DFT results

Compound  Space group  System  Theory  Result
rhombohedral Sc₃Rh₄Ga  R3̄m  Pt_Rh (8-fold site), substitution level 1/16  MS1  density of states within about 0.4 eV of the Fermi energy 0.367 states/eV per atom
Mg2MnIBr5  Cm  -  PBEsol+DMFT  largest long-lived d-shell local moment in the paramagnetic state 4.870 μB; maximum instantaneous local moment of a d shell 4.882 μB